Computed values

Mg3NbFe8 (No. 8) / PBEsol / density of states within about 0.4 eV of the Fermi level 0.920 states/eV per atom / spin polarisation near the Fermi level -4.41 % / largest spin moment on one atom 1.765 μB
SrCrF6 (11-20) (No. 166), 10.7 Å slab / r2SCAN / ionization energy 8.0 eV